1. gaseous Cr(nacnac)3, nacnac: N,N'-dimethyl-2,4-pentanediiminato: PBE0-D3(BJ) shortest Cr-N bond in the coordination sphere of the central atom 2.066 Å, d_max(Cr-N), center to ligand 2.120 Å, IAO charge on the central Cr 1.36 e, net Bader charge on the Cr center 1.78 e